Compound; Case; Theory; Remark; Result
a-In-Ga-O (cation ratio In:Ga = 1:1); "O atom (bonded to 4 In; to 3 In without the defect; 3.18 Å from the defect) at an O vacancy (charge 0; the missing O was bonded to 1 In and 2 Ga; nearest metals Ga at 1.5 Å, Ga at 1.7 Å, In at 2.3 Å, In at 3.5 Å and In at 3.6 Å)"; HSE06 on r²SCAN geometries; "such values missed their lab check; a learned potential made the glass"; C_Q (e²qQ/h) of ¹⁷O 4.36 MHz
a-In-Ga-O (cation ratio In:Ga = 2:1); O atom (bonded to 3 In and 1 Ga at 2.10 to 2.22 Å), defect-free, melt-quenched sample 5; HSE06 on r²SCAN geometries; "such values missed their lab check; a learned potential made the glass"; C_Q (e²qQ/h) of ¹⁷O -2.32 MHz
amorphous In-Ga oxide (In:Ga = 3:1); "O atom (bonded to 4 In; 2.86 Å from the defect) at interstitial H (charge -1; as H on metal; nearest metals In at 1.8 Å, In at 2.1 Å, In at 2.8 Å, In at 2.9 Å and In at 3.5 Å)"; r2SCAN meta-GGA; "such values missed their lab check; a learned potential made the glass; usually not the lowest form at this charge"; "C_Q (e²qQ/h) of ¹⁷O 1.82 MHz; η_Q 0.18"
a-In-Zn-O (cation ratio In:Zn = 1:3); O atom (bonded to 1 In and 3 Zn at 1.92 to 2.16 Å), defect-free, melt-quenched sample 6; HSE06 on r²SCAN geometries; "such values missed their lab check; a learned potential made the glass; the sign means little, as η is near 1"; C_Q (e²qQ/h) of ¹⁷O 2.68 MHz
a-In–Ga–Zn–O with cation ratio In:Ga:Zn = 2:1:2; "O atom (bonded to 1 In and 3 Zn; 3.47 Å from the defect) at an O vacancy (charge 0; the missing O was bonded to 1 In, 1 Ga and 1 Zn; nearest metals Ga at 1.7 Å, Zn at 1.8 Å, Zn at 2.6 Å, In at 2.9 Å and Ga at 3.7 Å)"; HSE06 on r²SCAN geometries; "such values missed their lab check; a learned potential made the glass"; C_Q (e²qQ/h) of ¹⁷O -2.32 MHz
amorphous Ga-Zn oxide (Ga:Zn = 1:1); "O atom (bonded to 3 Ga; 3.37 Å from the defect) at interstitial H (charge +1; as a hydroxyl; nearest metals Zn at 2.5 Å, Ga at 2.5 Å, Ga at 2.5 Å, Ga at 2.6 Å and Zn at 2.8 Å)"; r2SCAN meta-GGA; "such values missed their lab check; a learned potential made the glass; includes a lasting rearrangement of the glass"; "C_Q (e²qQ/h) of ¹⁷O 6.28 MHz; η_Q 0.23"
a-In–Ga–Zn–O with cation ratio In:Ga:Zn = 2:3:1; O atom (bonded to 1 In, 1 Ga and 1 Zn at 1.82 to 2.13 Å), defect-free, melt-quenched sample 5; r2SCAN meta-GGA; "such values missed their lab check; a learned potential made the glass"; "C_Q (e²qQ/h) of ¹⁷O -4.17 MHz; η_Q 0.82"
a-In–Ga–Zn–O with cation ratio In:Ga:Zn = 5:1:3; "O atom (bonded to 3 In and 1 Zn; 3.24 Å from the defect) at an O vacancy (charge +2; the missing O was bonded to 3 In and 1 Zn; nearest metals Zn at 2.1 Å, In at 2.5 Å, In at 2.6 Å, In at 2.8 Å and Zn at 3.1 Å)"; HSE06 on r²SCAN geometries; "such values missed their lab check; a learned potential made the glass; includes a lasting rearrangement of the glass"; C_Q (e²qQ/h) of ¹⁷O -2.98 MHz